We ran HSE06 on r2SCAN+rVV10 geometries on a substrate-free ZrO2 film with a thickness of 6 cation layers, cut parallel to the (010) plane of the polar Pca21 crystal (polar axis along c, 2 O replaced by NH on each surface per 27 Å² cell) (remark: this method missed its lab check; sensitive to the arrangement of H; the k-mesh can miss a band edge) and found that its mean bulk-based ionization potential (IP) of the top and bottom surfaces is 6.88 eV.

We ran one-shot HSE06 on r2SCAN+rVV10 orbitals and geometries on a substrate-free Hf0.5Zr0.5O2 film with a thickness of 2 cation layers, cut parallel to the (111) plane of the polar Pca21 crystal (c-axis polarization, alternating hafnium and zirconium planes, uptake of 1 OH⁻ per 45 Å² on the positive face and as many H⁺ on the negative face) (remark: not checked against measurements; sensitive to the arrangement of H; the k-mesh can miss a band edge) and found that its IP of the P+ surface is 7.38 eV, its VBM depth below the vacuum level of the negative polar face is 6.99 eV, its electron affinity of the positive polar surface is 2.07 eV, its Eea (negatively polarised face) is 1.68 eV and its calculated energy band gap (counting any surface states) is 5.3 eV.